Calculated properties

Co2BeO4 (No. 62) | r2SCAN+U+rVV10 | shear modulus μ 156 GPa | E-modulus 390 GPa